Computed values

With DFT (r2SCAN), we obtain for a (100)-oriented surface of AsGa$_{5}$P$_{4}$ (I$\bar{4}$m2, #119) (5.8 Å film) an ionization potential of 5.50 eV.